| compound | space group | case | functional | remark | WF [eV] | experiment |
|---|---|---|---|---|---|---|
| NbAlTe$_{4}$ | - | free-standing 2D crystal | PBEsol | - | 4.95 | - |
| Co2NiSi6 | I4/mmm | (100) surface, 5.6 Å film | PBEsol | - | 4.94 | - |
| VS2 | P63/mmc | sheet, 2 layers | PBE+D3(BJ) | - | 5.95 | - |
| WTaGe$_{2}$Si$_{2}$ | Amm2 | (010) surface, film 4.6 angstroms in thickness | PBEsol | - | 4.55 | - |
| CaPd2As2 | I4/mmm | (100) surface, 6.5 Å film | revPBE | - | 3.70 | - |
| ZrSi2-type HfSi$_{2}$ | - | (001) surface, film 7.3 angstroms in thickness | PBEsol | - | 4.34 | HfSi2 (Cmcm): work function = 4.51 eV (298 K) |
| BiPd$_{2}$SrP | I4mm | (110) surface, film 8.9 angstroms in thickness | r2SCAN | doubtful: the cells may differ in a second way, such as a distortion that only some of them made, so their differences needn't come from the stated change | 3.63 | - |
| MoFeSi$_{2}$ | - | (001)-oriented film, approximately 9 Å thick, indexed in the ordered unit cell, with Ta on the outermost Mo sites | r2SCAN | doubtful | 3.55 | - |
| SrCu2N2 | P2/m | (110) surface, 5.0 Å film | PBEsol | - | 2.65 | - |
| WHfC | P3m1 | (11$\bar{2}$0) surface, film 7.7 angstroms in thickness | LDA | - | 3.78 | - |
| rock-salt TiN | Fm-3m | (001) surface, 14.7 Å film | vdW-DF-C09 | - | 2.88 | TiN (Fm-3m): work function = 3.74 eV (approximate value) |
| fct PtFe | - | (110) surface, film 9.5 angstroms in thickness | PBEsol | - | 5.02 | - |
| Mo | Im-3m | (111) surface, 3.6 Å film | r2SCAN | - | 4.09 | work function = 4.3 eV (single crystal, (111) face, thermionic emission) |
| PdCo$_{2}$Fe$_{3}$ | Cmmm | (100) surface, film 6.0 angstroms in thickness | PBE | - | 4.73 | - |
| InTlLi$_{5}$ | R3m | (11$\bar{2}$0) surface, film 11.4 angstroms in thickness | LDA | - | 3.74 | - |
| Ta$_{2}$Ti | P$\bar{3}$m1 | (0001) surface, film 11.3 angstroms in thickness | PBEsol | - | 3.85 | - |
| eta-Sn$_{4}$Au | Ccce | (001) surface, film 6.5 angstroms in thickness | PBEsol | - | 4.06 | - |
| LiLaVO4 | P4/nmm | (100) surface, 5.7 Å film | PBE | - | 2.70 | - |
| NbScC$_{2}$ | R$\bar{3}$m | (11$\bar{2}$0) surface, film 7.9 angstroms in thickness | PBEsol | - | 3.82 | - |
| CuNiCo | Imm2 | (010) surface, film 9.0 angstroms in thickness | PBEsol | - | 4.88 | - |
| MoW$_{3}$Si$_{8}$ | Cmmm | (010) surface, film 7.9 angstroms in thickness | PBE | - | 4.46 | - |
| SiSSe | - | As$_\text{Se}$ in a sheet, on 1 of 12 sublattice sites | LDA | doubtful | 5.77 | - |
| PdBa$_{2}$O$_{3}$ | - | (100)-oriented film, thickness ≈ 10 Å, Sr substituted for the outermost Ba | PBE | - | 2.82 | - |
| MoW | - | (010)-oriented film, ~9 Å slab cut parallel to {110} of the cubic parent structure, with Nb occupying the outermost Mo sites | PBEsol | - | 4.74 | - |
| CsCl-type HgLi | Pm$\bar{3}$m | (110) surface, film 9.2 angstroms in thickness | LDA | - | 3.85 | - |
| C40 TaSi$_{2}$ | - | (0001) surface, film 6.6 angstroms in thickness | LDA | - | 4.32 | TaSi2 (P6222): work function = 4.71 eV (298 K) |
| Sn$_{2}$Hf | - | (0001)-oriented film, roughly 13 angstroms thick | WC | - | 4.08 | - |
| TiAs$_{2}$ | Pnnm | (010) surface, film 16.4 angstroms in thickness | PBEsol | - | 4.78 | - |
| TlCu$_{2}$Se$_{2}$ | I4/mmm | (100) surface, film 5.7 angstroms in thickness | BLYP | - | 4.90 | - |
| BeOs2Si | - | (110) film, about 8 Å thick (on the ordered crystal's own axes), with Ge for the outermost Be | PBE | - | 4.80 | - |
| BiPb | P4/mmm | (110) surface, film 12.2 angstroms in thickness | PBEsol | - | 3.97 | - |
| TlNa | Pm$\bar{3}$m | (110) surface, film 13.6 angstroms in thickness | vdW-DF2 | - | 2.75 | - |